According to r²SCAN+rVV10, the reaction O-AlMe2* + O3 → O-AlMe(CH2-OOOH)* (oxidant's insertion; following O-H* + AlMe3 → O-AlMe2* + CH4; the grafted Al is bonded to one O and one OH of the surface) on hydroxylated α-cristobalite SiO₂(101) with 4.9 single silanols per nm² (1.63 nm² surface cell) (remark: not checked against measurements) has an E_ads of the unreacted molecule (negative = bound) of -0.46 eV and an energy of the product relative to the separated reactants of -1.93 eV.